GGA-PBEsol run on Ca6HfO8 (space group Fm-3m) finished: E_form = -3.21 eV atom⁻¹
SevenNet-l3i5 (machine-learned potential) run on Be1 P2 (space group C2/c, #15) finished: E_form = -0.36 eV atom⁻¹
HSE run on Au6 Rh1 Zr2 (space group C2/m, #12) (remark: doubtful: it includes the strain energy of another functional's geometry) finished: E_form = -0.49 eV atom⁻¹
r²SCAN run on Br1 Cs2 I4 Tl3 (space group C2/m, #12) finished: E_form = -1.30 eV atom⁻¹
r²SCAN+D3(BJ)-ATM run on Rb2 Se4 Sn2 Sr1 (space group C2/m, #12) (remark: doubtful: it includes the strain energy of another functional's geometry) finished: E_form = -1.24 eV atom⁻¹
rev-vdW-DF2 run on Sc3BiSe4TeS (space group Cm) finished: E_form = -1.29 eV atom⁻¹
GGA-PBEsol run on C4 Ta2 Ti3 (space group C2/m, #12) finished: E_form = -0.86 eV atom⁻¹
HSE run on Co1 Ir1 Sc2 (space group Fm-3m, #225) (remark: doubtful: it includes the strain energy of another functional's geometry) finished: E_form = -0.92 eV atom⁻¹
GGA-PBEsol run on F3 Pb1 (space group Fm-3m, #225) finished: E_form = -2.10 eV atom⁻¹
MS2 run on Ag1 C2 Na1 (space group P4/mmm, #123) (remark: doubtful: it includes the strain energy of another functional's geometry) finished: E_form = 0.47 eV atom⁻¹
GGA-PBEsol run on B-Ta2O5 (space group C2/c, #15) finished: E_form = -2.86 eV atom⁻¹; vs measured: Ta2O5 (β, orthorhombic): formation enthalpy -2047.3 kJ/mol
r²SCAN+D3(BJ)-ATM run on Mg4 Se1 Te7 Zn4 (space group Pmm2, #25) finished: E_form = -0.81 eV atom⁻¹